DFT results

Calculations on H2 adsorbed on amorphous HfO2 with 6.7 OH per nm², carrying the product of O-H* + Mo(NMe2)4 → O-Mo(NMe2)3* + HNMe2 (1.19 nm² cell) with ωB97M-V//r2SCAN+rVV10 (remark: not checked against measurements; one patch of a glass that a learned potential made; the precursor's own reaction is doubtful) yield a ΔE_ads for the molecularly adsorbed state (negative = stable) of -0.13 eV.
With transition-state theory on optB88-vdW//r2SCAN+rVV10, we obtain for the reaction Y(MeCp)3 → C18H20Y* + H* (by C-H scission, on the surface's metal atoms; Y(MeCp)3 = tris(methylcyclopentadienyl)yttrium) at a full inhibitor layer of butanethiol (bound by BuSH → C4H9S* + ½ H2; 5.6 per nm²) on clean (100) surface of TiN (1.78 nm² slab cell, gas phase at 10 Pa) (remark: not checked against measurements; from a constrained structure, not a true saddle; its electronic state is in doubt; the final products' energy is unknown; the inhibitors move aside, over an unknown barrier; the reference layer relaxed to a lower form; with estimated vibrations) a log₁₀ of the net reaction rate per surface site (s⁻¹) at 150 °C, side reactions ignored of -55.9, a log₁₀ of the net reaction rate per surface site (s⁻¹) at 250 °C, side reactions ignored of -45.5 and a log₁₀ of the net reaction rate per surface site (s⁻¹) at 350 °C, side reactions ignored of -38.3.
With optB88-vdW//r2SCAN+rVV10, we obtain for the reaction Ru(PhEt)(Et-chd) → C16H21Ru* + H* (by C-H scission, and then H2O leaves to the gas, taking the surface's OH with it; Ru(PhEt)(Et-chd) = (1-ethyl-1,4-cyclohexadiene)(ethylbenzene)ruthenium) on wurtzite CoO(0001) with 5.7 bridging OH per nm² (a model of cobalt's native oxide) (1.40 nm² cell) (remark: not checked against measurements; this method nearly closes the oxide's gap) an energy of the adsorbed products relative to the separated reactants of -0.46 eV, a reaction energy from the separated reactants to the separated products of 0.47 eV and a desorption energy of the gaseous by-product of 0.93 eV.
Calculations on the reaction O-H* + Ru(EtCp)2 → O-Ru(EtCp)* + EtCpH (Ru(EtCp)2 = bis(ethylcyclopentadienyl)ruthenium) at a full inhibitor layer of phenol (bound by phenol + OH* → C6H5O* + H2O; 4.1 per nm²), less one molecule per cell, on a-SiO₂ (4.1 OH/nm²) (1.45 nm² slab cell, gas phase at 10 Pa) with transition-state theory on rev-vdW-DF2//r2SCAN+rVV10 (remark: not checked against measurements; from a constrained structure, not a true saddle; one patch of a glass that a learned potential made; the slab has a lower form; with estimated vibrations) yield a lg(k/s⁻¹) for the reaction starting from the adsorbed state, 250 °C of -47.2.
With transition-state theory on optB88-vdW//r2SCAN+rVV10, we obtain for HfCl4 adsorbed on a full inhibitor layer of butanethiol (bound by BuSH → C4H9S* + ½ H2; 5.7 per nm²) on Ru(0001) with O adatoms occupying 25% of the hcp hollow sites in a (2×2) array (1.76 nm² slab cell, gas phase at 10 Pa) (remark: not checked against measurements; with estimated vibrations) a log₁₀ of the equilibrium fractional surface coverage of the undissociated molecule at 250 °C, reactions excluded of -9.1.
Calculations on the reaction AlCl3 → AlCl3* (between the inhibitors) at a full inhibitor layer of butanethiol (bound by BuSH → C4H9S* + ½ H2; 6.1 per nm²), less one molecule per cell, on W(110) (clean surface) (in-plane cell area 1.48 nm²) with rev-vdW-DF2//r2SCAN+rVV10 (remark: not checked against measurements; the inhibitors move aside, over an unknown barrier; the reference layer relaxed to a lower form) yield an energy of the adsorbed products relative to the separated reactants of -1.81 eV.
With r2SCAN+rVV10, we obtain for the reaction O-H* + MoO2Cl2 → O-MoO2Cl* + HCl at a full inhibitor layer of butylphosphonic acid (bound by BuPO3H2 + OH* → PC4H10O3* + H2O; 1.4 per nm²) on amorphous WO₃ with 4.1 OH/nm² (model of the native oxide on W) (in-plane cell area 1.46 nm²) (remark: not checked against measurements; an unconfirmed saddle; one patch of a glass that a learned potential made) a TS energy relative to separated reactants of -0.36 eV, an activation barrier from the adsorbed state of 0.47 eV and a ΔETS = ETS(with inhibitor) − ETS(without inhibitor), best site on each surface of -0.06 eV.
Calculations on the reaction [C4H7O2]* + Ru(EtCp)2 → EtCp* + [C4H7O2]Ru(EtCp)* (Ru(EtCp)2 = bis(ethylcyclopentadienyl)ruthenium) at a full inhibitor layer of butanoic acid (bound by nPrCOOH → C4H7O2* + ½ H2; 6.1 per nm²), less one molecule per cell, on bare Cu(111) (1.48 nm² cell) with r2SCAN+rVV10 (remark: not checked against measurements; a surface atom is drawn up, over an unknown barrier; from a constrained structure, not a true saddle) yield a TS energy relative to separated reactants of 5.43 eV and an activation barrier from the adsorbed state of 6.06 eV.